Simulation summary

formula; case; theory; remark; total ionisation cross section σ_ion for 8 eV electrons [Å²]; total ionisation cross section σ_ion for 10 eV electrons [Å²]; total ionisation cross section σ_ion for 12 eV electrons [Å²]; total ionisation cross section σ_ion for 15 eV electrons [Å²]; total ionisation cross section σ_ion for 20 eV electrons [Å²]; total ionisation cross section σ_ion for 30 eV electrons [Å²]
gaseous TaCl2Br2; name: dibromodichlorotantalum; binary-encounter-Bethe (BEB) theory on G0W0 levels//ωB97X-D3(BJ); not checked against measurements; 0.0731; 0.314; 0.787; 3.77; 8.95; 15.1